Computed values

r2SCAN+U run on monoclinic Ag2FeF6 in P2_1 finished: formation energy = -1.85 eV per atom
r2SCANh run on orthorhombic AgCuS (silver copper sulfide) in Cmcm finished: formation energy = -0.23 eV per atom
r2SCAN+U+rVV10 run on orthorhombic KMnBr3 in Pnma finished: formation energy = -1.55 eV per atom
DFT (r2SCAN) run on cubic YRhTe in F-43m finished: formation energy = -1.25 eV per atom
r2SCAN+rVV10 run on cubic cesium tin bromide in Pm-3m finished: formation energy = -1.35 eV per atom
DFT (PBE) run on tetragonal BaIr2P2 in I4/mmm finished: formation energy = -0.87 eV per atom
DFT (r2SCAN) run on TiNiSi-type MnCoGe finished: formation energy = -0.22 eV per atom
DFT (PBE) run on orthorhombic YPt2Si in Cmcm finished: formation energy = -1.13 eV per atom